Calculated properties

Cr$_{5}$Ba$_{5}$O$_{14}$ in P-3m1, no. 164, F$_{\mathrm{O}}$ center (2-fold site), sublattice concentration 1/14 by PBEsol+DMFT (remark: not the ground state) -> largest long-lived d-shell local moment in the paramagnetic state 2.881 Bohr magnetons, maximum short-time (τ = 0) d-shell moment 3.033 Bohr magnetons
VRh2Ga in I4/mmm, (100) surface, 3.9 Å film by PBEsol+DMFT -> largest long-lived d-shell local moment in the paramagnetic state 1.013 Bohr magnetons, maximum short-time (τ = 0) d-shell moment 2.080 Bohr magnetons, m*/m$_{band}$ 1.906